Simulation summary

Hg4Cd2Se3S3 (space group P1) by B1WC (remark: doubtful: it includes the strain energy of another functional's geometry) -> energy relative to the composition-weighted average of CdHg2Se3 and CdHg2S3 in their Cc forms 6.991 meV per atom